Simulation summary

compound & case & method & remark & total electron-impact ionization cross section at 10 eV [Å²] & total electron-impact ionization cross section at 12 eV [Å²] & total electron-impact ionization cross section at 15 eV [Å²] & total electron-impact ionization cross section at 20 eV [Å²] & total electron-impact ionization cross section at 30 eV [Å²] & total electron-impact ionization cross section at 50 eV [Å²] \\
\hline
gaseous BFBr & name: bromofluoroboron & binary-encounter-Bethe (BEB) theory on G0W0 levels//ωB97X-D3(BJ) & not checked against measurements & 0.0462 & 0.222 & 1.09 & 2.57 & 4.73 & 6.46 \\